Simulation summary

r2SCAN+D3(BJ)-ATM gives Nᵢ⁰ in Hf₃Ge₂ (P4/mbm, tetragonal) (Hf-rich limit, 30-atom supercell) (remark: doubtful: it includes the strain energy of another functional's geometry) a formation enthalpy of -2.75 eV.